Calculations on CsZnPO4 (cesium zinc phosphate) (space group Pnma, no. 62) with HSE06 yield a computed E_g^dir of 6.11 eV.